DFT results

a-GeO$_2$–Ta$_2$O$_5$ (87.6 mol% GeO$_2$, 12.4 mol% Ta$_2$O$_5$) was studied in r2SCAN (remark: a learned potential made the glass), where its static dielectric constant equals 6.95.
Within r2SCAN with HSE06's shift, a-Y$_{0.67}$Hf$_{0.25}$Si$_{0.08}$O$_{1.38}$N$_{0.19}$ (remark: a learned potential made the glass) is found to have a calculated Tauc bandgap E$_g$ of 4.24 eV and a n (λ = 633 nm) of 2.044.
a-Ga$_{30}$As$_{11}$Se$_{59}$ (at.%) was studied in r2SCAN with HSE06's shift (remark: a learned potential made the glass), where its n (λ = 1550 nm) equals 2.621.
amorphous As50P7Sb5Se38 was studied in r2SCAN (remark: a learned potential made the glass), where its static dielectric constant equals 15.2.